| compound | theory | remark | energy at the step's foot relative to the terrace [eV] |
|---|---|---|---|
| Ni monomer at a close-packed step on Ta(110) | DFT-PBEsol | - | -0.524 |
| single Cu adatom at a type-A step edge (square microfacet) of Zr(0001) | r2SCAN+rVV10 | the slab's magnetism may be an artefact | -0.608 |
| single Rh adatom at a type-A step edge (square microfacet) of Re(0001) | RPBE | - | -1.037 |
| single Ru adatom at a type-A step edge (square microfacet) of Hf(0001) | RPBE | the slab's magnetism may be an artefact | -0.932 |